Computed values

one Co adatom on free-standing monolayer 1T-PtSe2 with one Pt vacancy / r2SCAN+rVV10 (remark: not checked against measurements; the top is a crossing of two electronic states; a trap on the path costs more to leave; from below, a trap on the path costs more to leave; leaving the opening costs more; this method shows no barrier at that structure) / barrier to pass through the sheet from where it lands (from above): -0.03 eV